wurtzite InN in P63mc, interstitial Ar / DFT-HSE06 / shortest Ar–In separation, defect charge 0: 2.51 Å